Simulation summary

compound, symmetry, functional, computed bandgap [eV]
ZnMg2SSe2, Imm2, HISS+SOC, 3.70
WPb2CaO6, C2/m, r²SCAN, 2.31